DFT results

CoPdNi4 (P3m1) (+2.4% uniaxial strain along [11-20]) was studied in DFT-r2SCAN, where its volume equals 11.5 Å3/atom.